PET-OMat-S (machine-learned potential) predicts that VNb<sub>2</sub>GeSi<sub>5</sub> (I4mm) (at 3 GPa) has a volume of 14.3 Å³ per atom. GGA-PBEsol gives RbSr<sub>3</sub>AsSe<sub>2</sub> (P4/mmm) (-3% biaxial strain in the (001) plane) a volume of 33.8 Å³ per atom.